Compound & Symmetry & System & Theory & Result \\
\hline
BaScN$_3$ & Cmme, no. 67 & (113)-oriented surface & r2SCAN+rVV10 & surface formation energy 0.86 J/m2 \\
MgRe2N4 & P63/mmc & (0001) surface & r2SCAN meta-GGA & ionization potential 2.50 eV \\
C$_4$KO$_4$Ti$_6$ & P2$_1$/m, monoclinic & compare: mixture & BEEF-vdW against the same mixture relaxed again & BEEF-vdW decomposition energy ΔE$_d$ (compound minus competing-phase mixture) 19 meV per atom \\
Al$_4$CO$_4$ & Cmc2$_1$, no. 36 & - & r2SCAN meta-GGA & calculated electronic band gap 4.34 eV \\
Sr$_9$Bi$_2$Te$_6$ & P-31m, no. 162 & - & r2SCAN+rVV10 & calculated density 4.77 g/cm^3; energy relative to competing phases 86 meV per atom; cohesive energy of the solid 3.91 eV atom⁻¹ \\
AgGePH$_3$I$_2$Br & Cc, no. 9 & - & HSE06 hybrid DFT & calculated electronic band gap 2.65 eV \\
TaPt$_7$ & P4/mmm, no. 123 & (100)-oriented surface & r2SCAN meta-GGA & surface formation energy 1.88 J/m2 \\
SiO$_2$ & I4/m, no. 87 & ion: Cu, by: interstitial, directions: 1 & r2SCAN (on a learned potential's structures, which DFT didn't relax again where its forces were small, with any size correction from that potential's own relaxations) & lowest energy barrier for long-range migration of interstitial Cu 1.20 eV \\
Nb$_4$CuC$_2$ & P6$_3$/mmc, no. 194 & - & r2SCAN meta-GGA & volume 14.0 Å^3/atom \\
Li$_8$Cd$_4$Sn$_4$S$_{15}$ & Pm, no. 6 & - & r2SCAN meta-GGA & E$_{form}$ -0.98 eV atom⁻¹ \\
Y$_2$BiGaO$_7$ & P-1, no. 2 & - & r2SCAN meta-GGA & modulus of rigidity 63 GPa; elastic modulus (E) 161 GPa \\
CaLaScHfO$_6$ & Pc, no. 7 & - & r2SCAN meta-GGA & net magnetic moment μ 0.00 μB per atom \\